First-principles data

* Cu5AgAu6 (Immm, no. 71): DFT (r2SCAN) imaginary part of the interband dielectric function at 0.5 eV 22, imaginary part of the interband dielectric function at 0.75 eV 13, imaginary part of the interband dielectric function at 1 eV 7.4, imaginary part of the interband dielectric function at 1.25 eV 3.6, imaginary part of the interband dielectric function at 1.5 eV 2.1, imaginary part of the interband dielectric function at 2 eV 6.2
* Ca2Rh4PdSb3 (P-4m2): DFT (r2SCAN) imaginary part of the interband dielectric function at 3 eV 9.3, imaginary part of the interband dielectric function at 5 eV 6.1
* Zr2BiSb2 (P4/mbm, no. 127): DFT (r2SCAN) imaginary part of the interband dielectric function at 3 eV 18, imaginary part of the interband dielectric function at 5 eV 11
* ordered RhIn0.8Ga0.2 (P4/mmm, no. 123): DFT (r2SCAN) imaginary part of the interband dielectric function at 3 eV 11, imaginary part of the interband dielectric function at 5 eV 6.9
* Y3NiIr2In3 (P-62m, no. 189): DFT (r2SCAN) imaginary part of the interband dielectric function at 3 eV 13, imaginary part of the interband dielectric function at 5 eV 7.7
* AgPd5Se8 (F-43m, no. 216): DFT (r2SCAN) imaginary part of the interband dielectric function at 3 eV 10, imaginary part of the interband dielectric function at 5 eV 3.9
* Zr5Al3C (P63/mcm, no. 193): DFT (r2SCAN) imaginary part of the interband dielectric function at 0.5 eV 43, imaginary part of the interband dielectric function at 0.75 eV 38, imaginary part of the interband dielectric function at 1 eV 24, imaginary part of the interband dielectric function at 1.25 eV 28, imaginary part of the interband dielectric function at 1.5 eV 28, imaginary part of the interband dielectric function at 2 eV 19
* ZrNi5 (P6/mmm, no. 191): DFT (r2SCAN) imaginary part of the interband dielectric function at 0.5 eV 98, imaginary part of the interband dielectric function at 0.75 eV 76, imaginary part of the interband dielectric function at 1 eV 49, imaginary part of the interband dielectric function at 1.25 eV 48, imaginary part of the interband dielectric function at 1.5 eV 35, imaginary part of the interband dielectric function at 2 eV 23
* Ba3Pd3Zn2 (Cmcm, no. 63): DFT (r2SCAN) imaginary part of the interband dielectric function at 3 eV 11, imaginary part of the interband dielectric function at 5 eV 3.4
* ScNi2Pt (P4/mmm): DFT (r2SCAN) imaginary part of the interband dielectric function at 0.5 eV 15, imaginary part of the interband dielectric function at 0.75 eV 21, imaginary part of the interband dielectric function at 1 eV 26, imaginary part of the interband dielectric function at 1.25 eV 23, imaginary part of the interband dielectric function at 1.5 eV 30, imaginary part of the interband dielectric function at 2 eV 42
* CuGa4Al (I4/mcm): DFT (r2SCAN) imaginary part of the interband dielectric function at 0.5 eV 114, imaginary part of the interband dielectric function at 0.75 eV 88, imaginary part of the interband dielectric function at 1 eV 98, imaginary part of the interband dielectric function at 1.25 eV 73, imaginary part of the interband dielectric function at 1.5 eV 62, imaginary part of the interband dielectric function at 2 eV 41
* SrPd4SbAs2 (P4/mmm, no. 123): DFT (r2SCAN) imaginary part of the interband dielectric function at 0.5 eV 49, imaginary part of the interband dielectric function at 0.75 eV 29, imaginary part of the interband dielectric function at 1 eV 25, imaginary part of the interband dielectric function at 1.25 eV 16, imaginary part of the interband dielectric function at 1.5 eV 12, imaginary part of the interband dielectric function at 2 eV 9.8
* LaZnAl3 (I-4m2, no. 119): DFT (r2SCAN) imaginary part of the interband dielectric function at 0.5 eV 65, imaginary part of the interband dielectric function at 0.75 eV 39, imaginary part of the interband dielectric function at 1 eV 40, imaginary part of the interband dielectric function at 1.25 eV 39, imaginary part of the interband dielectric function at 1.5 eV 30, imaginary part of the interband dielectric function at 2 eV 27
* BaCa2Rh (Cmcm, no. 63): DFT (r2SCAN) imaginary part of the interband dielectric function at 3 eV 7.5, imaginary part of the interband dielectric function at 5 eV 2.6
* Zr3IrPd2 (Cmmm, no. 65): DFT (r2SCAN) imaginary part of the interband dielectric function at 0.5 eV 87, imaginary part of the interband dielectric function at 0.75 eV 64, imaginary part of the interband dielectric function at 1 eV 46, imaginary part of the interband dielectric function at 1.25 eV 34, imaginary part of the interband dielectric function at 1.5 eV 22, imaginary part of the interband dielectric function at 2 eV 12
* CaMgAgAu (F-43m): DFT (r2SCAN) imaginary part of the interband dielectric function at 0.5 eV 62, imaginary part of the interband dielectric function at 0.75 eV 63, imaginary part of the interband dielectric function at 1 eV 36, imaginary part of the interband dielectric function at 1.25 eV 22, imaginary part of the interband dielectric function at 1.5 eV 11, imaginary part of the interband dielectric function at 2 eV 4.7